First-principles data

Calculations on melt-quenched amorphous C$_{93}$Si$_7$ (3.223 g/cm3) with r2SCAN+rVV10 (remark: a learned potential made the glass) yield a modulus of elasticity in tension of 661 GPa, an average coordination number of 3.84, an average bond length of 1.587 Å, a formation energy per atom of 0.607 eV atom⁻¹ and a P of 11 GPa.

With r2SCAN, we obtain for melt-quenched amorphous Si$_{0.78}$B$_{0.22}$O$_{0.756}$N$_{0.756}$ (remark: a learned potential made the glass) a static dielectric constant ε$_0$ of 5.79.

With r2SCAN, we obtain for amorphous Co73P16Ni11 (remark: a learned potential made the glass) a density of 8.294 g/cc, an average coordination number of 12.1, an average bond length of 2.481 Å and a formation energy per atom of -0.0636 eV atom⁻¹.

Calculations on melt-quenched amorphous Y$_{0.36}$Si$_{0.35}$Al$_{0.29}$O$_{1.117}$N$_{0.372}$ with a learned potential yield a density of 3.789 g/cc, an atomic number density ρ$_0$ of 78.09 atoms/nm³ and an average coordination number of the cations of 4.985.

With r2SCAN, we obtain for melt-quenched amorphous B$_{57}$C$_{21}$N$_{16}$Si$_6$ (3.055 g/cm3) (remark: a learned potential made the glass) a static dielectric constant ε$_0$ of 17.5.

With r2SCAN, we obtain for melt-quenched amorphous 70Ta$_2$O$_5$–30La$_2$O$_3$ (mol%) (remark: a learned potential made the glass) a static dielectric constant ε$_0$ of 20.7.

Calculations on melt-quenched amorphous 55ZnO–25SiO$_2$–20WO$_3$ (mol%) with r2SCAN (remark: a learned potential made the glass) yield a static dielectric constant ε$_0$ of 8.99.

With r2SCAN with HSE06's shift, we obtain for melt-quenched amorphous As$_{41}$Ge$_{20}$Te$_{39}$ (remark: a learned potential made the glass; this method failed a lab check: Tauc gap, between like materials) a calculated optical band gap E$_g$ from the Tauc plot of 0.622 eV.

With r2SCAN, we obtain for melt-quenched amorphous 50ZrO$_2$–33TiO$_2$–17SiO$_2$ (mol%) (remark: a learned potential made the glass) a static dielectric constant ε$_0$ of 19.0.

Calculations on melt-quenched amorphous B$_{58}$Si$_{35}$O$_7$ (2.482 g/cm3) with r2SCAN+rVV10 (remark: a learned potential made the glass) yield a modulus of elasticity in tension of 192 GPa, an average coordination number of 4.80, an average bond length of 1.935 Å, a formation energy per atom of 0.0236 eV atom⁻¹ and a P of -0.27 GPa.

Calculations on melt-quenched amorphous Si$_{0.62}$Y$_{0.22}$Al$_{0.16}$O$_{1.207}$N$_{0.402}$ with r2SCAN (remark: a learned potential made the glass) yield a static dielectric constant ε$_0$ of 8.87.

With r2SCAN, we obtain for melt-quenched amorphous Si$_{0.65}$Y$_{0.27}$Al$_{0.08}$O$_{1.327}$N$_{0.332}$ (remark: a learned potential made the glass) a static dielectric constant ε$_0$ of 9.35.

Calculations on melt-quenched amorphous 80.2ZnO–19.8Al$_2$O$_3$ (mol%) with r2SCAN+rVV10 (remark: a learned potential made the glass) yield a density of 4.514 g/cc, a modulus of elasticity in tension of 94.7 GPa, an average coordination number of the cations of 4.11, an average bond length of 1.907 Å and a formation energy per atom of -2.17 eV atom⁻¹.

With r2SCAN with HSE06's shift, we obtain for melt-quenched amorphous P$_5$Se$_{55}$S$_{40}$ (remark: a learned potential made the glass; this method failed a lab check: Tauc gap, between like materials) a calculated optical band gap E$_g$ from the Tauc plot of 1.78 eV.

Calculations on melt-quenched amorphous Ge$_{36}$Se$_{37}$S$_{27}$ with r2SCAN with HSE06's shift (remark: a learned potential made the glass; this method failed a lab check: Tauc gap, between like materials) yield a calculated optical band gap E$_g$ from the Tauc plot of 1.82 eV.

With r2SCAN with HSE06's shift, we obtain for melt-quenched amorphous As$_{30}$Se$_{50}$Te$_{20}$ (remark: a learned potential made the glass) a refractive index at 1550 nm of 3.278.